Simulation summary

perovskite SrTiO3 with 1 Zn for Ti and 1 O vacancy in 4 formula units, lowest arrangement found, stress-free, space group Cm, pseudocubic axes a ≤ b ≤ c by PBEsol on r²SCAN+rVV10 geometries (remark: not checked against measurements; its symmetry isn't settled) -> site-averaged aa component of the Zn Born effective charge tensor 2.99 e, average Zn Born charge Z* parallel to b 2.78 e, average c-axis Born charge of zinc 1.84 e, site-averaged aa component of the O Born effective charge tensor -2.88 e, average O Born charge Z* parallel to b -2.82 e, average c-axis Born charge of oxygen -2.66 e